DFT results

W_2 cluster on the clean Ti-terminated TiN(111) surface, lowest-energy structure found, unreacted with the surface; RPBE (remark: the same calculation in r2SCAN+rVV10 missed its lab check; the program warned about an electronic state; the slab's magnetism may be an artefact); energy per atom to break the cluster up completely into isolated adatoms on the surface: 0.80 eV; dissociation energy for loss of one atom as an isolated adatom: 1.61 eV; per-atom energy with the bulk metal as zero: 1.76 eV; E$_b$/n relative to isolated gas-phase atoms (positive = bound): 5.90 eV
gaseous Zn(iBu), name: isobutylzinc; ωB97M-V//ωB97X-D3(BJ); energy change on structural relaxation of the cation after vertical ionization: -0.16 eV; ΔE$_{relax}$ (anion, neutral geometry → anion geometry): -0.05 eV
a-InGaZnO (In:Ga:Zn = 3:2:1), O atom (bonded to 2 In and 2 Ga at 1.87 to 2.39 Å), pristine structure from quench run 1; r2SCAN meta-GGA (remark: such values missed their lab check; a learned potential made the glass); ¹⁷O quadrupole coupling constant (C_Q): 2.48 MHz; η$_Q$: 0.81
Mo(110)/a-Al$_2$O$_3$/Mo(110) stack with 6.2 extra O atoms per nm², O atom (bonded to 3 Al at 1.95 to 2.02 Å and 2 Mo at 2.41 to 2.50 Å; 2.7 Å from the defect's centre; 2.2 Å into the amorphous Al2O3 from the electrode's outer plane) at an O vacancy (1.2 Å outside the electrode's outer plane) in a stack; r2SCAN ΔSCF (remark: atoms' shifts narrowly missed their lab check; one small model of the interface; the stack has a lower, rebuilt form; the oxide's binding energies are probably too high); O 1s binding energy relative to the Fermi level, calibrated to one measured line: 530.57 eV